Ba2CeGeO6 (Fm-3m) / r²SCAN / E_g (r2SCAN, no SOC) 2.25 eV
La2Pt3Zn4In (P-4m2, no. 115) / r²SCAN / Zn 3d electron count per atom (filled states) 10 / normalized first moment of the occupied Zn 3d projected density of states about E_F -7.44 eV / In 5s electron count per atom (filled states) 1.4 / normalized first moment of the occupied In 5s projected density of states about E_F -6.08 eV / In 5p electron count per atom (filled states) 2.7 / normalized first moment of the occupied In 5p projected density of states about E_F -3.07 eV
C16H8Br6IS12 (P-1, no. 2) / r2SCAN+rVV10 / absorption cross section per unit volume of a small sphere in water from 400 to 700 nm 3.4 μm²/μm³ / absorption cross section per unit volume of a small sphere in water from 700 to 1350 nm 2.1 μm²/μm³
Y8Sb3AsTe4 (R-3m, no. 166) / r2SCAN+rVV10 / (ρλ)_max (worst transport axis) 25.6 ×10⁻¹⁶ Ω m²
La2Al3Sn (Pmm2, no. 25) / r²SCAN / formation energy from the elements -0.63 eV per atom
TiVW (P3m1, no. 156) / r²SCAN / average volume per atom 15.4 Å³ per atom
Zr4CuInC2 (P-6m2, no. 187) / r²SCAN / zz component of the Cu electric-field-gradient tensor in its principal axis system -1.84 ×10²¹ V/m² / Cu-site field-gradient asymmetry parameter 0.00 / Cu NQCC (absolute value) 9.81 MHz / position of the highest-frequency peak in the copper NQR spectrum 4.90 MHz / zz component of the In electric-field-gradient tensor in its principal axis system -25.7 ×10²¹ V/m² / In-site field-gradient asymmetry parameter 0.00
C11H10O3 (P21) / r2SCAN+rVV10 / C 2p electron count per atom (filled states) 2.7 / centre of gravity of the occupied C 2p states with respect to the top of the valence band -4.86 eV / H 1s electron count per atom (filled states) 0.7 / centre of gravity of the occupied H 1s states with respect to the top of the valence band -5.54 eV / O 2p electron count per atom (filled states) 4.4 / centre of gravity of the occupied O 2p states with respect to the top of the valence band -3.95 eV
Ac2IrHg (R-3m, no. 166) / r²SCAN / avg. Bader charge (Ac) 1.52 e / avg. Bader charge (Ir) -2.08 e / avg. Bader charge (Hg) -0.96 e
MoCrMnGa (F-43m) / r²SCAN / ε_2^inter(0.5 eV) 23 / ε_2^inter(0.75 eV) 18 / ε_2^inter(1 eV) 24 / ε_2^inter(1.25 eV) 27 / ε_2^inter(1.5 eV) 29 / ε_2^inter(2 eV) 25
YMgPd6 (P4/mmm, no. 123) / r²SCAN / unscreened Drude ħω_p 4.54 eV / lowest bulk plasmon energy 8.38 eV / opaque-surface solar absorptance α_sol 43 % / daylight transmission at 10 nm thickness 22 % / hyperbolic bandwidth 0.00 eV / average interband contribution to Im(ε) in the 800–2500 nm range 26
Nb2PtGa (Pmmm, no. 47) / r²SCAN / Ga NQCC (absolute value) 30.6 MHz / position of the highest-frequency peak in the gallium NQR spectrum 15.5 MHz
GeO2 (germanium dioxide) (C2/c, no. 15) / r²SCAN / incompressibility 25 GPa [experiment: GeO2 (rutile type, P42/mnm): bulk modulus = 250 GPa]
Mn6O5F7 (P1) / r2SCAN+U / calculated band gap 0.00 eV
pyrite-type osmium disulfide / r2SCAN shifted to the HSE06 gap + SOC / direct absorption coefficient at 589 nm 1.7 per μm / limiting efficiency of a 0.5-micrometre-thick solar cell based on the direct absorption spectrum 13.1 %
ScCr2Al4 (I4/mmm, no. 139) / r²SCAN / density of states at the Fermi energy 0.41 per eV per atom